Formula, Symmetry, Theory, Result
orthorhombic ScPtZn, #63, DFT-r2SCAN, 300 K resistivity of 8-nm-wide square nanowires calculated with the r²SCAN functional 18.1 μΩ cm
tetragonal LiSc₂Zn₄Al, #123, DFT-PBEsol, shear modulus 42 GPa; modulus of elasticity in tension 108 GPa